[HSE06 ΔSCF] Si3N4 on the polar planes of GaN, Si atom (bonded to 3 N at 1.68 to 1.72 Å and 1 Si at 2.33 Å; 4.0 Å from the defect's centre; 2.3 Å into the amorphous Si3N4 from the interface at the N face (000-1) of GaN) at an N vacancy (charge -1; 5.5 Å into the amorphous Si3N4 from the interface at the Ga face (0001) of GaN) in a stack (remark: atoms' shifts narrowly missed their lab check; one small model of the interface; includes a wider rearrangement of the stack; atoms move off their sites; a bond of the stack has broken; the frozen core made Si's shifts 12% too large in test molecules): Si 2p binding energy shift relative to the average inside the defect-free amorphous Si3N4 = -1.30 eV
[HSE06] C dangling bond back-bonded to three Si atoms near the SiO2/4H-SiC(1-100) interface, 1.4 Å from interface 2, 4H-SiC side (remark: one site in one model; one charge is only metastable; this method failed its lab check): position of the +1/0 charge transition level relative to the valence-band maximum of 4H-SiC = -0.20 eV, +1/0 transition level below the CBM of 4H-SiC = 3.33 eV, ε(+1/0) − E_VBM, a-SiO2 = 2.30 eV, EC − Et (+1/0, a-SiO2) = 5.17 eV
[harmonic transition-state theory on rev-vdW-DF2] the reaction Al(N(CH3)2)(CH3)2* → Al(N(CH3)2)(CH3)* + CH3* on Al-terminated Al3Ta(110) (remark: this method missed its lab check on barriers; an earlier saddle may be higher; no saddle was found on the path): log10(kf/s⁻¹) at 200 °C = 13.0, log10(kf/s⁻¹) at 300 °C = 13.1, log10(kf/s⁻¹) at 400 °C = 13.1, log10 of the backward rate constant in site⁻¹ s⁻¹ at 300 °C and unit coverages = 12.3, log10 of the probability of reaction per surface impingement from the gas at 300 °C = 0.0
[r2SCAN+rVV10] clean Mo(110) surface, bis(ethylbenzene)molybdenum adsorbed on a full inhibitor layer of butanethiol (bound by BuSH → C4H9S* + ½ H2; 5.9 per nm²), 1.54 nm² supercell (remark: not checked against measurements; a structure isn't fully relaxed): non-dissociative adsorption energy (negative if bound) = -0.47 eV
[RPBE//rev-vdW-DF2] *SiH4 → *SiH3 + *H over Ru(10-11) (remark: not checked against measurements): reaction energy for separately adsorbed reactants and products = -0.90 eV
[r2SCAN] amorphous gallium zinc oxide with Ga:Zn = 1:1 (remark: a learned potential made the glass): ⟨d(Ga–O)⟩ = 1.874 Å, ⟨d(Zn–O)⟩ = 2.006 Å, Ga coordination number (average) = 4.19, Zn coordination number (average) = 4.15, O coordination number (average) = 3.33
[HISS + transition-state theory with a kT/h prefactor] a regular O atom near the interface of amorphous Al2O3 on amorphous InGa3Zn2O8, 1.2 Å into the amorphous Al2O3 from interface 2, total charge +1, reaction: O-H → H on another O, sought towards the channel's middle (remark: one path at one site in one model; not checked against measurements): base-10 logarithm of the zero-point-corrected forward rate in s⁻¹ at 125 °C = 2.8, base-10 logarithm of the zero-point-corrected forward rate in s⁻¹ at 400 °C = 7.2
[ωB97M-V//ωB97X-D3(BJ)] gas-phase dissociative ionization e⁻ + In(NEtMe)3 → In(NEtMe)2 + NEtMe⁺ (rearranged) + 2 e⁻ (remark: not checked against measurements): thermodynamic energy threshold E_thr at 0 K = 7.57 eV
[HSE06 on r2SCAN geometries] bulk SiGe (F-43m) in which Bi substitutes for 6.25% of the Si (N_Bi = 1.5×10²¹ cm⁻³), periodically doped ordered alloy, neutral impurities, r2SCAN cell parameters from before doping, excluding SOC (remark: this method missed its lab check; the sampled k-points may miss some valleys): Fermi energy EF above the valence-band maximum (VBM) = 1.307 eV, electron effective mass from the plasma frequency = 0.380 mₑ, bare plasma frequency ωp = 2.31 eV
[RPBE on rescaled r2SCAN geometries] TiAl3 [I4/mmm], F migration by the interstitial mechanism (remark: not checked against measurements): diffusion barrier in the (001) plane without zero-point correction = 0.16 eV, diffusion barrier in the (001) plane with r2SCAN zero-point correction = 0.14 eV
[transition-state theory on rev-vdW-DF2//r2SCAN+rVV10 (no better than guessing on published processes)] adsorbate-free Ru(0001) against model SiOCH (methylated a-SiO2, 2.8 Si-bound CH3 and 1.4 OH per square nanometre), initial uptake of tricarbonyl(trimethylenemethane)ruthenium after the inhibitor benzenethiol (100 Pa; a full layer wherever it stays), precursor gas at 10 Pa (remark: this method missed its lab check on sticking probabilities; first steps on ideal surfaces, not a film's selectivity; one patch of a glass that a learned potential made; the slab may have a lower form; this approach missed its lab check on selectivity; uptake on Ru(0001) is rough; uptake on SiOCH may be too low): log10 of the ratio of the uptake rate on Ru(0001) to that on SiOCH at 150 °C = -2.9
[HSE06 on r2SCAN geometries] a-GaZnO (Ga:Zn = 2:1), Ga atom (neighbours O at 1.78, 1.82, 1.89 and 2.00 Å; nearest metal Ga at 2.75 Å; 2.42 Å from the defect) at an O vacancy (charge +1; the missing O was bonded to 2 Ga and 1 Zn; nearest metals Ga at 1.5 Å, Zn at 2.3 Å, Ga at 2.4 Å, Ga at 3.0 Å and Ga at 3.1 Å) (remark: a learned potential made the glass; this form is never the stable one in HSE06): s-orbital spin population in the atom's PAW sphere = 0.002 electrons, p spin population ρp inside the atom's PAW sphere = 0.011 electrons, d spin density integrated over the atom's PAW sphere = 0.008 electrons